Computed values

Crystal  Symmetry  Case  Theory  Lattice thermal conductivity along the c axis at 300 K (BTE, r2SCAN) [W/m-K]
GeSi5  I-4m2  temperature: 300  r²SCAN+rVV10  50.58
Pb4Sn2TaAsO13  C2  temperature: 300  r2SCAN  1.01